We ran r2SCAN+D3(BJ) on Mo3SnS6Se2 (P3m1) and found that its formation energy is -0.72 eV/atom.
When HfZnO<sub>3</sub> (R-3) is calculated with MACE-MPA-0 (machine-learned potential), the formation energy is -2.76 eV/atom.
We ran DFT (PBEsol) on Ta<sub>3</sub>ZrC<sub>4</sub> (I4/mmm) and found that its volume is 11.3 Å³/atom.
When L12-ordered CoNi<sub>3</sub> (biaxial ε<sub>∥</sub> = +2.4%, (001) plane) is calculated with hybrid DFT (HSE06) (remark: doubtful: the cells may be in different spin or electronic states, so their differences needn't come from the stated change), the lowest optical phonon at the zone centre (negative if imaginary) is 197.0 cm⁻¹.